| crystal | system | theory | remark | transition level above valence band of In0.5Ga0.5As (0/-1) [eV] |
|---|---|---|---|---|
| O-on-As defect near the interface of Al2O3 on an As-terminated In0.5Ga0.5As(001) substrate | 4.4 Å deep in In0.5Ga0.5As, interface 1, top As-terminated In0.5Ga0.5As(001)/Al2O3 interface | DFT-r2SCAN | one site in one model; a metastable level in HSE06; includes a wider rearrangement of the stack; the same calculation in HSE06 missed its lab check | 0.05 |